Simulation summary

- HfZrNb3MoN6 [Amm2]: r2SCAN+SOC (remark: doubtful: it includes the strain energy of another functional's geometry) energy of mixing from Hf2Nb3MoN6 and Zr2Nb3MoN6 in the Amm2 structure 1.984 meV/atom